{"compound": "O on N's site with added H near the interface of pseudomorphic Al0.25Ga0.75N on GaN(0001)", "system": "depth 4.2 Å in the GaN, Ga-polar (0001) face against Al0.25Ga0.75N, interface 1", "method": "HISS", "remark": "one site in one model; the passivant doesn't stay bonded at the defect; the same calculation in HSE06 missed its lab check", "transition level above valence band of GaN (+2/0) [eV]": 2.76}
{"compound": "O interstitial near the amorphous Al2O3/amorphous InGa3Zn2O8 interface", "system": "4.4 Å into the amorphous InGa3Zn2O8 from interface 1, bonded to 1 In + 2 O at charge +2, bonded to 1 Ga + 1 In + 1 Zn at charge -2, Fermi level at the VBM of amorphous InGa3Zn2O8, against O2 molecules", "method": "r2SCAN meta-GGA", "remark": "one site in one model; its depth differs with its charge; not checked against measurements", "formation energy (charge +2) [eV]": 0.45, "formation energy (charge +1) [eV]": 0.52}
{"compound": "CoSi", "space_group": "P213", "system": "S migration by the interstitial mechanism, at the highest saddle for diffusion in three dimensions, S next to 3 Co and 3 Si", "method": "r2SCAN meta-GGA", "Bader charge of S [e]": -1.27, "Bader volume of S [Å³]": 12.9}
{"compound": "clean monoclinic HfO2(-111) surface", "system": "surface Hf atom (bonded to 6 O, and to N of the adsorbate; 1.3 Å below the adsorbate-free surface's top heavy atom; one of 3 alike) beside the adsorbed product of the step ZrCp(NMe2)3 → Zr(C5H5)(NMe2)2* + NMe2*, adsorption density 0.76 nm⁻²", "method": "HSE06 ΔSCF on r2SCAN+rVV10 geometries", "remark": "its lab check passed, but had no case like this; its calibration, in a metal, may not carry over; the product may have lower forms; less sure for a transition metal in a compound", "core-level Hf 4f7/2 binding energy (from the vacuum level of the adsorbate-free surface, calibrated to one measured line) [eV]": 21.54}